Computed values

Q: What does PW91 give for AgCuTi2 [P4mm]?
A: The density of states N(E) averaged over approximately EF ± 0.4 eV is 0.645 states/eV per atom.

Task: estimate the PBE result for AlAs2BGa2N2 [Pc] (2:2 superlattice).
Answer: density of states N(E) averaged over approximately EF ± 0.4 eV 0.068 states/eV per atom

Task: estimate the PW91 result for ClLiNTa [P-6m2] (remark: doubtful).
Answer: density of states N(E) averaged over approximately EF ± 0.4 eV 0.396 states/eV per atom

Q: What does PBE give for ZrTiGe2 [Amm2]?
A: The density of states N(E) averaged over approximately EF ± 0.4 eV is 0.544 states/eV per atom.

Task: estimate the PBEsol result for NiAs-type BiNi [P63/mmc].
Answer: density of states N(E) averaged over approximately EF ± 0.4 eV 0.635 states/eV per atom

Task: estimate the PBEsol result for B4CoFe2Mn [Pm] (1:1 superlattice).
Answer: density of states N(E) averaged over approximately EF ± 0.4 eV 0.701 states/eV per atom, spin polarisation near the Fermi level -50.79 % and maximum local spin moment 1.536 μB

Task: estimate the WC result for HfTi [P-6m2] (1 + 1 superlattice).
Answer: density of states N(E) averaged over approximately EF ± 0.4 eV 1.090 states/eV per atom

Task: estimate the TPSS result for HfMo2N4Zr [P-6m2] (1:1 superlattice).
Answer: density of states N(E) averaged over approximately EF ± 0.4 eV 0.281 states/eV per atom